First-principles data

PbFCl-type LaOI (P4/nmm) / PET-OMat-S+D3(BJ) (machine-learned potential) (remark: doubtful: it relaxed to a cell whose proportions differ from the given one's by over 8%) / G_VRH 21.06 GPa / modulus of elasticity (Hill average) 51.33 GPa / second-order elastic constant C11 103.9 GPa / second-order elastic constant C12 26.20 GPa / second-order elastic constant C13 15.77 GPa / second-order elastic constant C33 23.27 GPa
Ag₃Cu₃AlSn (#6) / MACE-MPA-0 (machine-learned potential) / G_VRH 21.86 GPa / modulus of elasticity (Hill average) 60.66 GPa / νH 0.388 / isotropic aggregate VP 3.730 km/s / isotropic aggregate VS 1.599 km/s / Debye temperature from elastic constants 213.4 K
Co₃Ga₂Sn₂ (#8) / SevenNet-l3i5 (machine-learned potential) / G_VRH 38.77 GPa / modulus of elasticity (Hill average) 105.3 GPa / νH 0.358 / isotropic aggregate VP 4.666 km/s / isotropic aggregate VS 2.192 km/s / Debye temperature from elastic constants 289.9 K
Cd4S2SeTe (Cm) / SevenNet-0 (machine-learned potential) / G_VRH 12.05 GPa / modulus of elasticity (Hill average) 33.03 GPa
Pb8SeTe7 (C2/m) / PET-MAD-S 1.6 (machine-learned potential) / G_VRH 20.19 GPa / modulus of elasticity (Hill average) 51.69 GPa / νH 0.280 / isotropic aggregate VP 2.889 km/s / isotropic aggregate VS 1.596 km/s / Debye temperature from elastic constants 162.7 K
ordered Mg₀.₅Zn₀.₅O (#166) / PET-OMat-S (machine-learned potential) / G_VRH 73.74 GPa / modulus of elasticity (Hill average) 190.6 GPa / E − E(I4̄2d) 29.83 meV atom⁻¹
ZrW3N4 (C2/m) / PET-OMat-S (machine-learned potential) / G_VRH 83.20 GPa / modulus of elasticity (Hill average) 228.0 GPa / νH 0.370 / isotropic aggregate VP 5.500 km/s / isotropic aggregate VS 2.496 km/s / Debye temperature from elastic constants 378.3 K
Cd₂PbP₂ (#115) / PET-MAD-S 1.6 (machine-learned potential) / G_VRH 14.00 GPa / modulus of elasticity (Hill average) 38.99 GPa / second-order elastic constant C11 96.85 GPa / second-order elastic constant C12 39.23 GPa / second-order elastic constant C13 42.23 GPa / second-order elastic constant C33 105.8 GPa
Pd5CoGe3 (Amm2) / PET-OMat-S (machine-learned potential) / G_VRH 39.91 GPa / modulus of elasticity (Hill average) 110.1 GPa / νH 0.379 / isotropic aggregate VP 4.525 km/s / isotropic aggregate VS 1.994 km/s / Debye temperature from elastic constants 272.6 K
wurtzite GaP / MACE-MPA-0 (machine-learned potential) / G_VRH 42.13 GPa / modulus of elasticity (Hill average) 107.7 GPa / second-order elastic constant C11 134.2 GPa / second-order elastic constant C12 55.73 GPa / second-order elastic constant C13 41.74 GPa / second-order elastic constant C33 186.4 GPa [measured: GaP (F-43m): shear modulus 56.5 GPa, Young's modulus 140 GPa]
SiC3 (P-4m2) / rev-vdW-DF2 / G_VRH 265.9 GPa / modulus of elasticity (Hill average) 604.0 GPa / second-order elastic constant C11 639.0 GPa / second-order elastic constant C12 19.12 GPa / second-order elastic constant C13 130.2 GPa
SnSi₅C₆ (#156) / SevenNet-0 (machine-learned potential) / G_VRH 102.9 GPa / modulus of elasticity (Hill average) 260.5 GPa / second-order elastic constant C11 318.1 GPa / second-order elastic constant C12 116.9 GPa / second-order elastic constant C13 105.8 GPa / second-order elastic constant C33 381.0 GPa
Mn6AgNi (P4/mmm) / MACE-MPA-0 (machine-learned potential) / G_VRH 59.49 GPa / modulus of elasticity (Hill average) 145.7 GPa / second-order elastic constant C11 125.7 GPa / second-order elastic constant C12 55.85 GPa / second-order elastic constant C13 75.28 GPa / second-order elastic constant C33 134.5 GPa
SrSe (#225), on the lattice of SrTe / r²SCAN / G_VRH 17.28 GPa / modulus of elasticity (Hill average) 38.57 GPa / second-order elastic constant C11 33.36 GPa / second-order elastic constant C12 8.45 GPa / second-order elastic constant C44 21.51 GPa
ordered Ga₀.₅Al₀.₅As₀.₅Sb₀.₅ (#160) / SevenNet-l3i5+D3(BJ) (machine-learned potential) / G_VRH 25.52 GPa / modulus of elasticity (Hill average) 67.41 GPa / second-order elastic constant C11 101.4 GPa / second-order elastic constant C12 47.52 GPa / second-order elastic constant C13 39.84 GPa / second-order elastic constant C33 106.8 GPa
rock salt InAs (#225) / PET-OMat-S (machine-learned potential) / G_VRH 17.97 GPa / modulus of elasticity (Hill average) 49.30 GPa / energy relative to wurtzite 197.1 meV atom⁻¹ [measured: InAs (F-43m): shear modulus 28 GPa, Young's modulus 76 GPa (polycrystal)]